Simulation summary

We ran transition-state theory on RPBE//r2SCAN+rVV10 on the etch step (*Si)(*SiH)2SiF + H2O(g) → (*SiH)2SiF(OH) + *SiH (H2O breaking the Si-Si back bond) on (110)-oriented silicon in which every top surface atom carries one H atom (in-plane cell area of 1.25 nm²) (remark: r2SCAN+rVV10 missed its lab check on barriers; a higher saddle may lie on the way) and found that its log10 of the reaction rate per free site in s⁻¹ from the gas phase at 1 Torr and 25 °C is -22.9, its log10 of the reaction rate per free site in s⁻¹ from the gas phase at 1 Torr and 250 °C is -12.1 and its log10 of the reaction rate per free site in s⁻¹ from the gas phase at 1 Torr and 600 °C is -6.1.

We ran transition-state theory on RPBE//r2SCAN+rVV10 on the reaction O-H* + BBr3 → O-BBr2* + HBr (first ligand exchange) on α-cristobalite SiO2(101) surface with a single-silanol density of 4.9 nm⁻² (surface supercell of 1.63 nm²) (remark: r2SCAN+rVV10 missed its lab check on barriers) and found that its log10 of the reaction rate per free site in s⁻¹ from the gas at 1 Torr and 200 °C is -7.1, its log10 of the reaction rate per free site in s⁻¹ from the gas at 1 Torr and 300 °C is -5.9 and its log10 of the reaction rate per free site in s⁻¹ from the gas at 1 Torr and 400 °C is -5.0.

We ran transition-state theory on RPBE//r2SCAN+rVV10 on the reaction Ge2H6(g) → GeH3* + GeH3* (dissociative adsorption) at the two atoms of one dimer (bare Ge and bare Ge) on otherwise hydrogen-terminated Si(001) 2x1 surface (surface supercell of 2.36 nm²) (remark: r2SCAN+rVV10 missed its lab check on barriers) and found that its log10 of the reaction rate per free site in s⁻¹ from the gas at 1 Torr and 400 °C is -6.9, its log10 of the reaction rate per free site in s⁻¹ from the gas at 1 Torr and 600 °C is -5.0, its log10 of the reaction rate per free site in s⁻¹ from the gas at 1 Torr and 800 °C is -3.7 and its log10 of the reaction rate per free site in s⁻¹ from the gas at 1 Torr and 1000 °C is -2.8.

When the reaction Ge2H6(g) → GeH3* + GeH3* (dissociative adsorption) at the two atoms of one dimer (bare Ge and bare Ge) on otherwise chlorine-terminated Ge(001) 2x1 surface (surface supercell of 2.56 nm²) is calculated with transition-state theory on rev-vdW-DF2//r2SCAN+rVV10 (remark: r2SCAN+rVV10 missed its lab check on barriers; a lower path may exist), the log10 of the reaction rate per free site in s⁻¹ from the gas at 1 Torr and 300 °C is -0.9, the log10 of the reaction rate per free site in s⁻¹ from the gas at 1 Torr and 400 °C is -0.5, the log10 of the reaction rate per free site in s⁻¹ from the gas at 1 Torr and 500 °C is -0.2, the base-10 logarithm of the rate constant (s⁻¹) at 300 °C, with the adsorbed state as the initial state is 3.9, the base-10 logarithm of the rate constant (s⁻¹) at 400 °C, with the adsorbed state as the initial state is 5.2 and the base-10 logarithm of the rate constant (s⁻¹) at 500 °C, with the adsorbed state as the initial state is 6.1.

When the etch step (*N)2(*NH)SiF + H2O(g) → (*N)(*NH)SiF(OH) + *NH (H2O breaking the Si-N back bond (to *N)) on amorphous Si3N4 with 4.3 NH2 and 4.3 NH per nm² (at the Si that starts bonded to F at 1.61, N at 1.70, N at 1.78 and N at 1.82 Å, whose 1.82 Å bond breaks, 1.16 nm² cell) is calculated with transition-state theory on r2SCAN+rVV10 (remark: this method missed its lab check on barriers; its edge-sharing tetrahedra may be unusually reactive; one patch of a glass that a learned potential made; one site of one small amorphous model; the surface is metastable, as it has a lower form), the log10 of the reaction rate per free site in s⁻¹ from the gas phase at 1 Torr and 250 °C is -5.0, the log10 of the reaction rate per free site in s⁻¹ from the gas phase at 1 Torr and 600 °C is -2.4, the log10 of the forward rate constant (s⁻¹) at 25 °C, starting from the adsorbed reactant is -11.2, the log10 of the forward rate constant (s⁻¹) at 250 °C, starting from the adsorbed reactant is -1.5 and the log10 of the forward rate constant (s⁻¹) at 600 °C, starting from the adsorbed reactant is 3.6.